Simulation summary

According to DFT-PBEsol, BaCaAs2 in P-6m2 has a bulk modulus of 43 GPa.

According to MACE-MPA-0 (machine-learned potential), AgInS2O8 in C2/m has a bulk modulus of 39 GPa.

At the MACE-MPA-0 (machine-learned potential) level, RuCoCuAl in F-43m shows a bulk modulus of 178 GPa.

According to DFT-r2SCAN, Ba4CuAu2 in No. 12 has a bulk modulus of 21 GPa.

According to PET-OMAD-S (machine-learned potential), In5GaN3PAs2 in No. 8 has a bulk modulus of 84 GPa.

At the SevenNet-0 (machine-learned potential) level, Y2BiSbO8 in No. 65 shows a bulk modulus of 135 GPa.

According to PET-OMat-S (machine-learned potential), W4Mo3 in No. 160 has a bulk modulus of 275 GPa.

At the PET-OMat-S (machine-learned potential) level, Cr2Hf2C3 in No. 12 shows a bulk modulus of 227 GPa.

At the rVV10 level, NbSeTe in No. 160 shows a bulk modulus of 42 GPa.

At the DFT-PBEsol level, Zr4PtIn2Ga in No. 139 shows a bulk modulus of 116 GPa.

At the PET-OMAD-S (machine-learned potential) level, Ba3Li2ZnCd3Ga6 in No. 5 shows a bulk modulus of 37 GPa.

According to DFT-HSE06, La4SiAs2Se in No. 10 has a bulk modulus of 66 GPa.

At the DFT-PBEsol level, ordered W0.75Mo0.25N in No. 31 shows a bulk modulus of 398 GPa.

According to PET-MAD-S 1.6 (machine-learned potential), ordered Mg0.2Cd0.8S0.6Se0.4 in No. 160 has a bulk modulus of 55 GPa.

According to PET-OMAD-S (machine-learned potential), BaGaSnSb3 in No. 11 (remark: doubtful: it relaxed to a cell whose proportions differ from the given one's by over 8%) has a bulk modulus of 27 GPa.

At the PET-OMat-S (machine-learned potential) level, ordered Cs1.5Rb0.5CdPb in No. 6 shows a bulk modulus of 9 GPa.

According to DFT-PBEsol, InSnSb in R3m has a bulk modulus of 40 GPa.

According to DFT-PBEsol, ordered Cd0.25Zn0.75Se0.75Te0.25 in No. 156 has a bulk modulus of 55 GPa.

At the SevenNet-l3i5 (machine-learned potential) level, Pd7Cu2 in No. 162 shows a bulk modulus of 163 GPa.

According to DFT-r2SCAN, calcium disulfide in No. 71 has a bulk modulus of 49 GPa.

According to EAM (force field), ZrFePd4 in No. 216 has a bulk modulus of 206 GPa.

At the DFT-PBEsol level, SrHfP2 in No. 160 shows a bulk modulus of 81 GPa.

According to DFT-r2SCAN, Ni2Pd3AuZn6 in I4mm has a bulk modulus of 158 GPa.

At the MACE-MPA-0 (machine-learned potential) level, Y7Pt2Se2 in No. 44 shows a bulk modulus of 69 GPa.